We ran r2SCAN+rVV10 on Ba₃FeBi₂O₉ in P-3m1, trigonal and found that its net magnetization is 0.3 Bohr magnetons per atom.

When Mn3MoS8 in R-3m is calculated with HSE06, the net magnetization is 0.9 Bohr magnetons per atom.

When Sn₂MoSiO₆ in R3, rhombohedral is calculated with r²SCAN, the net magnetization is 0.2 Bohr magnetons per atom.

When VPt₂S₅Se in P3m1, trigonal is calculated with LDA, the net magnetization is 0.1 Bohr magnetons per atom.